Calculated properties

Within DFT (PBEsol), CrW8 in I4/mmm is found to have a lowest optical phonon frequency at Γ (imaginary shown as negative) of 120.5 cm⁻¹.